| crystal | symmetry | theory | volume per atom [Å3/atom] |
|---|---|---|---|
| InAl2Sb3 | Imm2 | PET-OMat-S (machine-learned potential) | 32 |
| TiPtSe3Te | Cm | r²SCAN+D3(BJ) | 23 |